Simulation summary

hexagonal Bi [P6₃/mmc, no. 194] was studied in PBEsol, where its mean density of states in a window of roughly ±0.4 eV centred on EF equals 0.620 states/eV per atom, its highest zone-center phonon frequency of the computed cell equals 62.90 cm-1 and its E − E(R3̄m) equals 89.62 meV atom⁻¹.